Crystal, Case, Method, Remark, Result
α-cristobalite SiO2(101) with 4.9 single Si-OH groups per nm², "reaction O-Ru(C5H5)* + N2H4 → O-Ru(NHNH2)* + CpH (co-reactant's ligand exchange; following O-H* + RuCp2 → O-Ru(C5H5)* + CpH; the grafted Ru is bonded to one O and one OH of the surface), A = 1.63 nm² per surface cell", HSE06-D3(BJ)//r2SCAN+rVV10, "r2SCAN+rVV10 missed its lab check on barriers; a spin crossing wasn't calculated; the path ends above the lowest product, and the step's own rise may be far lower", overall energy barrier including desorption (largest rise from any state to a later one) 4.01 eV
Ge, "Al_Ge-S_Ge pair, at the measured lattice, charge 0, spin 1/2, about C3v symmetry, nucleus: S with 1 Al at 2.41 Å and 3 Ge at 2.51 to 2.52 Å, part of the defect, 2.51 Å from the atom with the most spin", DD-PBE0 on HSE06 geometries, the cell is far too small for this state; sensitive to the k-mesh, e²Qq/h of ³³S 7.98 MHz; site spin magnetisation (Voronoi-cell integration) 0.054 electrons
CH3 adsorbed on Ir(211) precovered with 1.6 (Cp) per nm², 1.82 nm² cell, rev-vdW-DF2, this method missed its lab check on clean surfaces; the clean surface's cell may differ in width, adsorption energy relative to that on the clean surface (positive = destabilized) 0.12 eV
hydroxylated m-ZrO2(-111) at a bridging OH coverage of 4.5 nm⁻², "surface Zr atom (bonded to 6 O, and to S of the adsorbate; 1.6 Å below the adsorbate-free surface's top heavy atom) beside intact adsorbed H2S, θ = 0.75 nm⁻²", r2SCAN on r2SCAN+rVV10 geometries, "at best metastable, as a reacted form is lower", net Bader charge of the zirconium atom in the ground state 2.62 e; atoms-in-molecules (AIM) charge on Zr with the core vacancy present and its charge counted 2.66 e